DFT results

Compound	Case	Functional	Remark	Result
outward diffusion of O at the Si-terminated TaSi2(10-12) surface	1.0 O atoms/nm², from its most stable site up to 2.15 Å deep to that on the surface	r2SCAN+rVV10 + harmonic transition-state theory on rescaled rev-vdW-DF2 geometries and vibrations	not checked against measurements; a lower route may have been missed	log10 k (k in s⁻¹) at 200 °C 4.7; log10 k (k in s⁻¹) at 300 °C 6.1; log10 k (k in s⁻¹) at 400 °C 7.1
outward N diffusion at Rh(100)	1.7 N/nm², most stable site at 2.15–4.3 Å depth → most stable site at depth ≤ 2.15 Å	r2SCAN+rVV10 + harmonic transition-state theory on rescaled rev-vdW-DF2 geometries and vibrations	-	log10 k (k in s⁻¹) at 200 °C -2.1; log10 k (k in s⁻¹) at 300 °C 0.5; log10 k (k in s⁻¹) at 400 °C 2.3
hydrogen in-diffusion at Ru(0001)	hydrogen coverage 1.7 nm⁻², from the most favorable site on the surface to the most favorable one at most 2.15 Å beneath it, neglecting quantum tunneling	BEEF-vdW + harmonic transition-state theory on rescaled rev-vdW-DF2 geometries and vibrations	-	log10 k (k in s⁻¹) at 200 °C 1.8; log10 k (k in s⁻¹) at 300 °C 3.8; log10 k (k in s⁻¹) at 400 °C 5.2
amorphous SiBCN with 8% H (modelled as Si28B24N54C8H10)	reaction B-N + H2O → B-OH + H-N of one molecule with one B-N bond, at one 1.43 Å bond picked as typical, with the attacked B bonded to 3 N, and the leaving N to 3 B at angles of 111° and 123° to the bond	transition-state theory on r2SCAN+rVV10	not checked against measurements; the glass is a bond-switching model; this glass's gap and easiest reactions may be those of defects; the attacked bond doesn't fully break; no tunnelling or back reaction	log₁₀ of the elementary-step rate constant in s⁻¹ once the molecule has reached the bond, at 400 °C -0.2; base-10 logarithm of the per-bond reaction rate in s⁻¹ under equilibrium with the gas phase (p = 1 bar, T = 400 °C) -2.0; log₁₀ of the elementary-step rate constant in s⁻¹ once the molecule has reached the bond, at 900 °C 4.7; base-10 logarithm of the per-bond reaction rate in s⁻¹ under equilibrium with the gas phase (p = 1 bar, T = 900 °C) 1.0
amorphous Si36F8O68 representing fluorosilicate glass (SiOF) with 7 at.% F	reaction Si-F + H2O → Si-OH + HF of one molecule with one Si-F bond, single 1.58 Å bond chosen as typical, d(Si–F) = 1.58 Å and d(Si–O) = 1.60, 1.60, 1.63 Å at the attacked Si, leaving F coordinated to 1 Si	transition-state theory on r2SCAN+rVV10	not checked against measurements; the glass is a bond-switching model; may be several orders of magnitude too high; no tunnelling or back reaction	log₁₀ of the elementary-step rate constant in s⁻¹ once the molecule has reached the bond, at 25 °C -10.7; base-10 logarithm of the per-bond reaction rate in s⁻¹ under equilibrium with the gas phase (p = 1 bar, T = 25 °C) -10.7
outward O diffusion at Al(111)	2.0 O atoms/nm², from the most stable subsurface site within 2.15 Å of the surface to the most stable surface site	BEEF-vdW + harmonic transition-state theory on rescaled rev-vdW-DF2 geometries and vibrations	-	log10 k (k in s⁻¹) at 200 °C 2.0; log10 k (k in s⁻¹) at 300 °C 4.0; log10 k (k in s⁻¹) at 400 °C 5.3
diffusion of subsurface H toward the Si-terminated CoSi2(111) surface	2.0 at./nm² of H, subsurface-to-surface migration between the most stable sites, starting depth up to 2.58 Å, not corrected for tunneling	r2SCAN+rVV10 + harmonic transition-state theory on rescaled rev-vdW-DF2 geometries and vibrations	not checked against measurements; the thin clean slab is slightly more stable with its upper planes slid	log10 k (k in s⁻¹) at 200 °C 11.8; log10 k (k in s⁻¹) at 300 °C 12.1; log10 k (k in s⁻¹) at 400 °C 12.2
gas-phase reaction Al(CH3CH(CH2)CH3)2Br → AlH(CH3CH(CH2)CH3)Br + CH3C(CH2)CH3	-	transition-state theory on CCSD(T)//PBE0-D3(BJ) with Lindemann falloff	the same calculation in ωB97M-V missed its lab check on main-group rates	log10 of the rate constant in s⁻¹ at 300 °C in 100 Pa of N2 2.1
gas-phase reaction cyclo[C(CH3)(SiH3)CHCHCHCH] → cyclo[C(CH2)CHCHCHCH] + SiH4	-	transition-state theory on ωB97M(2)//PBE0-D3(BJ) with Lindemann falloff	the same calculation in ωB97M-V missed its lab check on main-group rates	log10 of the rate constant in s⁻¹ at 300 °C in 100 Pa of N2 -14.4
hydrogenated amorphous silicon carbonitride (SiCN:H) with 39% H (modelled as Si36N22C28H54)	reaction Si-H + H2 → Si-H + H2 of one molecule with one Si-H bond, at one 1.48 Å bond picked as typical, with the attacked Si bonded to 1 H, 1 N and 2 C, and the leaving H to 1 Si	transition-state theory on r2SCAN+rVV10	not checked against measurements; the glass is a bond-switching model; other bonds change too; may be several orders of magnitude too high; no tunnelling or back reaction	log₁₀ of the elementary-step rate constant in s⁻¹ once the molecule has reached the bond, at 25 °C -34.6; base-10 logarithm of the per-bond reaction rate in s⁻¹ under equilibrium with the gas phase (p = 1 bar, T = 25 °C) -36.7
outward diffusion of O at the Al-terminated γ-TiAl(110) surface	indices of the four-atom cell, the most weakly bound atom of an adsorbed layer of 4.4 O atoms/nm² (3 per cell), with the others left on the surface, from its most stable site up to 2.15 Å deep to that on the surface	RPBE + harmonic transition-state theory on rescaled rev-vdW-DF2 geometries and vibrations	not checked against measurements; the shallow and deep sites lie at nearly one depth	log10 k (k in s⁻¹) at 200 °C 4.6; log10 k (k in s⁻¹) at 300 °C 6.1; log10 k (k in s⁻¹) at 400 °C 7.1
gas-phase reaction SiHF3 → SiF2 + HF	-	transition-state theory on CCSD(T)//PBE0-D3(BJ) with Lindemann falloff	the same calculation in ωB97M-V missed its lab check on main-group rates	log10 of the rate constant in s⁻¹ at 300 °C in 100 Pa of N2 -20.2
inward diffusion of B at the Al/Ni-terminated NiAl(110) surface	1.4 B atoms/nm², from its most stable site on the surface to that up to 2.15 Å deep	r2SCAN+rVV10 + harmonic transition-state theory on rescaled rev-vdW-DF2 geometries and vibrations	not checked against measurements	log10 k (k in s⁻¹) at 200 °C 2.7; log10 k (k in s⁻¹) at 300 °C 4.5; log10 k (k in s⁻¹) at 400 °C 5.8
gas-phase reaction SiH(CH3)3 → Si(CH3)2 + CH4	-	transition-state theory on ωB97M(2)//PBE0-D3(BJ) with Lindemann falloff	the same calculation in ωB97M-V missed its lab check on main-group rates	log10 of the rate constant in s⁻¹ at 300 °C in 100 Pa of N2 -15.8
BPSG with an atomic ratio B:P:Si = 3:2:14 (modeled as Si28B6P4O75)	reaction Si-O + H2 → Si-H + H-O of one molecule with one Si-O bond, single typical site: bond length 1.62 Å, Si under attack with 4 O neighbors, departing O with 2 Si neighbors and a bond angle of 143°	transition-state theory on r2SCAN+rVV10	not checked against measurements; the glass is a bond-switching model; may be several orders of magnitude too high; a higher saddle may lie on the way; no tunnelling or back reaction	log₁₀ of the elementary-step rate constant in s⁻¹ once the molecule has reached the bond, at 25 °C -34.2; base-10 logarithm of the per-bond reaction rate in s⁻¹ under equilibrium with the gas phase (p = 1 bar, T = 25 °C) -40.6
borosilicate glass (BSG) with 4 B atoms per 15 Si atoms (Si30B8O72 cell)	reaction B-O + NH3 → B-NH2 + H-O of one molecule with one B-O bond, for one 1.37 Å B–O bond chosen for a low-energy transition state, attacked B bonded to 3 O, leaving O bonded to 1 B and 1 Si with a bond angle of 124°	transition-state theory on r2SCAN+rVV10	not checked against measurements; the glass is a bond-switching model; may be several orders of magnitude too high; no tunnelling or back reaction	log₁₀ of the elementary-step rate constant in s⁻¹ once the molecule has reached the bond, at 25 °C -8.0; base-10 logarithm of the per-bond reaction rate in s⁻¹ under equilibrium with the gas phase (p = 1 bar, T = 25 °C) -8.0